First-principles data

GAM predicts that C10H10Br4 [P21/c] (at 2 GPa) has a theoretical band gap of 2.70 eV. DD-RSH-CAM gives Cl6LaLi2Rb [R-3] a theoretical band gap of 8.97 eV. SevenNet-0 (machine-learned potential) gives the cadmium mercury zinc sulfide CdHg$_2$ZnS$_4$ [P1] a K$_0$ of 53 GPa. vdW-DF3-opt1 gives spinel ZnGa$_2$O$_4$ (ε_[001] = +0.8%, uniaxial) an effective mass of electrons of 0.23 mₑ.